Computed values

r2SCAN gives cadmium zinc beryllium selenide (CdZn₄Be₃Se₈) [P1] an E_form of -0.84 eV per atom. r2SCAN predicts that rhodium titanium vanadium nitride (Rh₂Ti₂V₂N₃) [P3̄m1] has an E_form of -1.22 eV per atom. r2SCAN gives titanium cadmium indium boride (Ti₄Cd₄InB₆) [P3m1] an E_form of -0.67 eV per atom. r2SCAN predicts that La2Bi9SnO2Se7 [Cm] has an E_form of -0.89 eV per atom. r²SCANh gives magnesium tungsten oxide (Mg₃WO₆) [R3̄] an E_form of -2.74 eV per atom. r2SCAN gives lutetium hafnium tantalum nitride (LuHfTaN₄) [Pnma] an E_form of -1.72 eV per atom. r²SCAN+D4 gives Hf₃ScCuGe₄Se₁₂ [P2₁] an E_form of -0.98 eV per atom. r2SCAN predicts that palladium tin silicide (Pd₆SnSi₂) [P6̄] has an E_form of -0.65 eV per atom. r²SCAN+rVV10 predicts that intermetallic ThPtSn [F4̄3m] has an E_form of -1.16 eV per atom. r2SCAN predicts that Pd3B [Pnma] has an E_form of -0.27 eV per atom. r2SCAN gives intermetallic ScMg₇ [Fm3̄m] (no spin) an E_form of 0.02 eV per atom. r2SCAN predicts that intermetallic TiMoAl₂ [I4/mmm] has an E_form of -0.36 eV per atom. r2SCAN predicts that davemaoite (CaSiO₃) [Pm3̄m] has an E_form of -3.08 eV per atom. In the lab, CaSiO3 (phase not stated) shows a formation enthalpy of -378.6 kcal/mol (298 K). r2SCAN predicts that copper lead germanide (Cu₂₄PbGe₇) [Imm2] has an E_form of 0.05 eV per atom. r2SCAN gives intermetallic Ru₃Ga [C2] an E_form of -0.12 eV per atom. r²SCAN+D4 predicts that tantalum tungsten selenide (Ta₄WSe₂) [I4/mmm] has an E_form of -0.45 eV per atom. r2SCAN predicts that intermetallic Pt₂Zn [P2/m] has an E_form of -0.42 eV per atom. r2SCAN gives strontium magnesium germanide (SrMgGe) [Pnma] an E_form of -0.63 eV per atom. r2SCAN predicts that Sn₄CuNi₁₆PTeSe [I4mm] has an E_form of -0.21 eV per atom. r2SCAN predicts that calcium molybdenum selenide (CaMo₃Se₄) [P1̄] has an E_form of -0.97 eV per atom. optB86b-vdW gives ordered Ga₀.₅Al₀.₅Te [P6̄m2] an E_form of -0.34 eV per atom. r2SCAN predicts that barium beryllium silicide (BaBeSi) [P4/nmm] has an E_form of -0.21 eV per atom. r2SCAN predicts that Mo₄Rb₅AsO₁₆ [P1̄] has an E_form of -2.14 eV per atom. r²SCAN+rVV10 predicts that rubidium bismuth indium sulfide (Rb₂BiInS₄) [P2/c] has an E_form of -1.02 eV per atom.